Computed values

| Compound | Space group | System | Functional | Remark | Result |
|---|---|---|---|---|---|
| sodium lanthanum tantalum oxide (NaLa₂TaO₆) | R3 | F substituting for O (F(O)) (site 1 of 2), 1-in-24 replacement | DFT (r2SCAN) | - | computed widest gap near the Fermi level 4.020 eV; computed gap between filled and empty levels 0.653 eV |
| (100)-oriented ordered Mg₀.₂Zn₀.₈Se surface | I4̄ | 4.5 Å thick film | HSEsol | - | ionization energy 6.6 eV |
| SrGeF₆ | P312 | - | hybrid DFT (HSE06) | - | volume 16 Å³ per atom |
| ordered Zr₀.₅Ti₀.₅Se₂ | P2/m | Na substituting for Zr (Na(Zr)), 1-in-4 replacement | DFT (r2SCAN) | - | density of states within about 0.4 eV of the Fermi level 0.248 states/eV per atom |
| ZrNi5Si | P4/mmm | neutral Si interstitial, 28-atom cell | hybrid DFT (HSE06) | - | density of states within about 0.4 eV of the Fermi level 0.330 states/eV per atom |
| Mn5Si3-type Zr5Si3 | P63/mcm | Nb substituting for Zr (8-fold site), 1 in 20 | DFT (r2SCAN) | - | lattice constant a 7.975 Å; lattice constant c 5.552 Å; mean distance from the doped site to its 8 nearest neighbours 2.777 Å; change in volume per atom -0.871 % |
| vanadium manganese cobalt silicide (VMnCoSi) | F4̄3m | (110) surface, 4.0 Å thick film | LDA+SOC | doubtful | work function 4.9 eV |
| tantalum molybdenum nitride (TaMo₄N₅) | Amm2 | neutral vacancy on the N sublattice (V(N)) (site 2 of 5), periodic cell with 50 atoms | hybrid DFT (HSE06) | - | density of states within about 0.4 eV of the Fermi level 0.389 states/eV per atom |
| Cd8S6TeSe | Pm | - | DFT (PBEsol) | - | formation energy -0.6 eV per atom |
| Cd4GaP7 | P1 | close pair | HISS | doubtful: it includes the strain energy of another functional's geometry | interaction energy of the pair (negative for attraction) 0.059 eV |
| CoTeI | P2₁/m | - | hybrid DFT (HSE06) | - | computed band gap 1.0 eV |
| Zn₂In₃ intermetallic | P6₃/mmc | Cd substituting for In (Cd(In)) (10-fold site), 1-in-18 replacement | DFT (PBEsol) | - | density of states within about 0.4 eV of the Fermi level 0.367 states/eV per atom |
| iron cobalt nickel boride (FeCo₂NiB₄) | Pm | Al substituting for Fe (Al(Fe)), 1-in-4 replacement | DFT (r2SCAN) | - | lattice constant a 3.901 Å; lattice constant b 2.996 Å; lattice constant c 5.322 Å; mean distance from the doped site to its 7 nearest neighbours 2.212 Å; change in volume per atom 1.839 % |
| Rb₂InBiBr₄Cl₂ | P1 | - | SOGGA11-X | doubtful: it includes the strain energy of another functional's geometry | energy of mixing from Rb2InBiCl6 and Rb2InBiBr6 in the R3 structure 1.314 meV/atom |
| Sc₅IrNi₄ intermetallic | P4/mmm | (110) surface, 8.8 Å thick film | DFT (r2SCAN) | - | surface energy 1.5 J/m² |
| francium rubidium oxide (FrRbO₄) | C2/m | - | r2SCAN+D3(BJ)-ATM | - | formation energy -0.8 eV per atom |